Simulation summary

compound	system	theory	remark	result
a-InGaZnO4 (cooling rate 3 K/ps)	O atom (bonded to 2 Ga and 1 Zn; 2.97 Å from the defect) at an O vacancy holding one H (charge -1; as H on metal; the missing O was bonded to 2 Ga and 2 Zn; nearest metals Zn at 1.3 Å, Zn at 1.6 Å, Ga at 2.3 Å, In at 2.8 Å and Ga at 3.2 Å)	r²SCAN	such values missed their lab check; a learned potential made the glass; it may ionize in a larger cell; metals trap two of the electrons, and in HSE06 such forms are almost never as stable as charge +1	¹⁷O C_Q 3.80 MHz; asymmetry η_Q of the quadrupole coupling tensor 0.63
amorphous mixed oxide of indium, gallium and zinc in the atomic proportions 3:1:2	O atom (bonded to 2 In and 2 Zn; 3.21 Å from the defect) at an O vacancy (charge +2; the missing O was bonded to 3 In and 1 Zn; nearest metals In at 2.4 Å, In at 2.4 Å, In at 2.4 Å, Zn at 2.9 Å and In at 3.2 Å)	HSE06 on r2SCAN geometries	such values missed their lab check; a learned potential made the glass	¹⁷O C_Q -2.32 MHz
amorphous ternary oxide containing indium and zinc in a mole ratio of 1 to 1	O atom (bonded to 2 In and 1 Zn; 3.34 Å from the defect) at interstitial H (charge +1; as a hydroxyl; nearest metals Zn at 2.5 Å, Zn at 2.5 Å, In at 2.8 Å, In at 2.9 Å and In at 3.1 Å)	HSE06 on r2SCAN geometries	such values missed their lab check; a learned potential made the glass	¹⁷O C_Q 4.55 MHz
amorphous In-Ga-Zn oxide (In:Ga:Zn = 1:2:1)	O atom (bonded to 3 In and 1 Ga; 3.86 Å from the defect) at interstitial H (charge -1; as a hydroxyl; nearest metals Zn at 2.3 Å, Zn at 2.4 Å, Ga at 2.5 Å, In at 2.7 Å and In at 3.0 Å)	r²SCAN	such values missed their lab check; a learned potential made the glass; metals trap two of the electrons, and in HSE06 such forms are almost never as stable as charge +1	¹⁷O C_Q 2.14 MHz; asymmetry η_Q of the quadrupole coupling tensor 0.53